First-principles data

With r²SCAN+rVV10, we obtain for the (210) surface of DyAsTe (Pnma) a surface energy γ of 0.96 J m⁻².